{"compound": "Ba3TaN3", "space_group": "No. 63", "method": "PET-MAD-S 1.6+D3(BJ) (machine-learned potential)", "cell volume per atom [Å³/atom]": 22.8}